theta-Al2O3 (C2/m), Hf on Al's site next to a vacancy of Al / DFT-HSE06 (remark: v_Al(-3) may not be converged) / binding energy (positive if they attract) (Fermi level at mid-gap): 1.65 eV / binding energy (positive if they attract) (Fermi level at the conduction band's bottom): -0.01 eV
Ag5 Eu1 (P6/mmm, #191), (0001) surface, EuAg$_{2}$-terminated, with 3 Ag beneath / DFT-r2SCAN / work function: 3.8 eV
ordered Ta$_{0.25}$Nb$_{0.75}$Ru (P4/mmm, #123), (100) surface, terminated by a half-occupied layer of Ru, with TaNb$_{3}$ beneath / DFT-r2SCAN / surface energy: 2.5 J/m2
4H-SiC, complex of sulfur replacing carbon and boron replacing carbon (SC–BC) / DFT-HSE06 / net spin moment (charge +1): 0 μB / net spin moment (charge 0): 1 μB / net spin moment (charge -1): 0 μB
La1 Ru3 Si2 (P6/mmm, #191), (11$\bar{2}$1) surface, LaRu$_{2}$Si$_{2}$-terminated, with Ru beneath / DFT-r2SCAN / work function: 3.9 eV
Nb8 O14 Sr1 (Pbam, #55), (010) surface, terminated by a half-occupied layer of O, with O beneath / DFT-r2SCAN / work function: 5.3 eV
ferroelectric orthorhombic HfO$_{2}$, complex of scandium replacing hafnium and lanthanum replacing hafnium (ScHf–LaHf) / DFT-HSE06 / net spin moment (charge -2): 0 μB
2H-Ge, substitutional nitrogen atom (NGe), optimal growth conditions for forming the defect / r2SCAN with HSE06 band edges / formation energy with Fermi level in mid gap: 3.40 eV